Calculated properties

ordered Sb₂S₀.₅Se₀.₅Te₂ [C2/m]
functional: PBE+D3(BJ)
⟨d_NN⟩ (Sb site, 6-fold coordination): 2.963 Å